DFT results

CaScB4(11-20) surface in P6/mmm, 4.8 Å slab / DFT-r2SCAN / E_surf: 2.36 J/m²
InAl6P4As3 in R3m, Ge substituting for P (site 3 of 4), substitution level 1/12 / DFT-HSE06 (remark: doubtful: it includes the strain energy of another functional's geometry) / substitution energy E_sub: 2.45 eV
Ba2SnGeO6 in P21 / SevenNet-0+D3(BJ) (machine-learned potential) / polycrystalline shear wave velocity: 2.262 km/s / Debye characteristic temperature from elastic data: 286.2 K
SrCaNi3 in P3m1 / TASK / N(E) within ~0.2 eV of EF: 0.802 states/eV per atom
ScPtPd2 in P4/mmm, neutral missing Pt atom, 32-atom supercell / DFT-r2SCAN / N(E) within ~0.4 eV of EF: 0.616 states/eV per atom
Ta2Mo in I4/mmm, neutral missing Mo atom, Ta-rich case, periodic cell with 27 atoms / r²SCAN+SOC / E_form: 2.58 eV
BaNiSn2 in R-3m, (11-20) surface, 8.7 Å film / DFT-PBEsol / E_surf: 0.77 J/m²
MgCu2(10-10) surface in P63/mmc, 8.5 Å slab / r²SCAN+D3(BJ)-ATM / E_surf: 1.54 J/m²